Computed values

MgMnSe2 (P-4m2), -1% biaxial strain in the (001) plane
functional: AM05
magnetic moment: 1.2 μB per atom

Hf4TiV (Amm2)
functional: PBEsol
magnetic moment: 0.3 μB per atom

Sc3CoPt2 (P4/mmm), at p = 12 GPa
functional: LDA (VWN)
remark: doubtful
magnetic moment: 0.0 μB per atom

C14H26NiO6 (P-1)
functional: r²SCAN+rVV10
magnetic moment: 0.0 μB per atom